| compound | space group | theory | result |
|---|---|---|---|
| Sr3SeO6 | No. 9 | r²SCAN | NN Se–O separation 1.76 Å; NN Sr–O separation 2.32 Å |
| W2Fe3Ga2 | No. 160 | r²SCAN | NN Fe–Ga separation 2.42 Å; NN W–Fe separation 2.42 Å |
| RbTl2Zn2F7 | No. 139 | r²SCAN | NN Zn–F separation 1.99 Å; NN Rb–F separation 2.90 Å; NN Tl–F separation 2.90 Å |
| Ti6Ga2C | P-62m | r²SCAN | NN Ti–C separation 2.26 Å; NN Ti–Ga separation 2.67 Å |
| ScInSn2 | No. 123 | r²SCAN | nearest-neighbour Sn–Sn distance 2.91 Å; NN Sc–In separation 3.07 Å |
| Ba3Ga3Ge2 | No. 63 | r²SCAN | nearest-neighbour Ga–Ga distance 2.43 Å; NN Ga–Ge separation 2.57 Å; NN Ba–Ge separation 3.39 Å |
| Y5Ir2Zn | I4/mcm | r²SCAN | NN Y–Ir separation 2.84 Å; NN Y–Zn separation 3.26 Å |
| Cs2NaPbP2 | Ibam | r²SCAN+rVV10 | NN Pb–P separation 2.82 Å; NN Na–P separation 2.96 Å; NN Cs–P separation 3.69 Å |
| PaPtCuSi2 | No. 119 | r²SCAN | nearest-neighbour Si–Si distance 2.31 Å; NN Cu–Si separation 2.43 Å; NN Pt–Si separation 2.43 Å; NN Pa–Si separation 3.09 Å |
| buergerite (NaFe3Al6Si6O21(BO3)3F) | - | r²SCAN+U | NN B–O separation 1.37 Å; NN Si–O separation 1.61 Å; NN Al–O separation 1.88 Å; NN Fe–O separation 1.90 Å; NN Fe–F separation 2.20 Å; NN Na–O separation 2.55 Å |
| C10H6Br2O | No. 19 | r²SCAN+rVV10 | NN H–O separation 0.98 Å; NN C–H separation 1.08 Å; NN C–O separation 1.35 Å; nearest-neighbour C–C distance 1.37 Å; NN C–Br separation 1.89 Å |
| V3RuRh4 | No. 38 | r²SCAN | NN V–Rh separation 2.61 Å; NN V–Ru separation 2.63 Å |
| RbYSe2 | No. 194 | r²SCAN+rVV10 | NN Y–Se separation 2.88 Å; NN Rb–Se separation 3.40 Å |
| DyTm2N3 | No. 164 | r²SCAN | NN Tm–N separation 2.40 Å; NN Dy–N separation 2.43 Å |
| Cu2PtO4 | C2/m | r²SCAN | NN Cu–O separation 1.86 Å; NN Pt–O separation 2.01 Å |
| TlCu2SnCl8 | No. 2 | r²SCAN+U+rVV10 | NN Cu–Cl separation 2.22 Å; NN Sn–Cl separation 2.39 Å; NN Tl–Cl separation 3.16 Å |
| Rb4SnSiS6 | Cm | r²SCAN+rVV10 | NN Si–S separation 2.08 Å; NN Sn–S separation 2.33 Å; NN Rb–S separation 3.20 Å |
| Nb2MnRh9 | No. 123 | r²SCAN | NN Nb–Rh separation 2.69 Å; NN Mn–Rh separation 2.71 Å; nearest-neighbour Rh–Rh distance 2.71 Å |
| NaW7O17(PO4)2 | No. 1 | r²SCAN+U | NN P–O separation 1.52 Å; NN W–O separation 1.78 Å; NN Na–O separation 2.41 Å |
| NaBiCu2O4 | P4/nmm | r²SCAN | NN Cu–O separation 1.94 Å; NN Bi–O separation 2.17 Å; NN Na–O separation 2.27 Å |
| Li4Ce3USe8 | No. 166 | r²SCAN | NN Li–Se separation 2.90 Å; NN U–Se separation 2.95 Å; NN Ce–Se separation 2.97 Å |
| Fr2PBr5 | No. 107 | r²SCAN+rVV10 | NN P–Br separation 2.27 Å; NN Fr–Br separation 3.75 Å |
| triniobium octachloride | No. 166 | r²SCAN+rVV10 | NN Nb–Cl separation 2.43 Å |
| CuZnAs | P63mc | r²SCAN | NN Cu–As separation 2.41 Å; NN Zn–As separation 2.43 Å |
| SrSiN2 | Pna21 | r²SCAN | NN Si–N separation 1.74 Å; NN Sr–N separation 2.52 Å |
| C12H10O12Pb3 | No. 15 | r²SCAN+rVV10 | NN H–C separation 1.09 Å; NN C–O separation 1.26 Å; NN Pb–O separation 2.37 Å |
| LaYRu | No. 14 | r²SCAN | NN La–Ru separation 2.64 Å; NN Y–Ru separation 2.78 Å |
| Y2Sc2CBr4Cl | No. 12 | r²SCAN+rVV10 | NN Sc–C separation 2.24 Å; NN Y–C separation 2.46 Å; NN Sc–Br separation 2.72 Å; NN Y–Cl separation 2.87 Å |
| Gd3UO7 | No. 2 | r²SCAN+U | NN U–O separation 2.04 Å; NN Gd–O separation 2.24 Å |
| Ba3ScNp2O9 | No. 8 | r²SCAN | NN Np–O separation 2.08 Å; NN Sc–O separation 2.08 Å; NN Ba–O separation 2.83 Å |
| Ca6Zn2N | No. 14 | r²SCAN | NN Ca–N separation 2.40 Å; NN Ca–Zn separation 3.08 Å |
| Ta2WRh | P4/mmm | r²SCAN | NN Ta–Rh separation 2.77 Å; NN Ta–W separation 2.77 Å |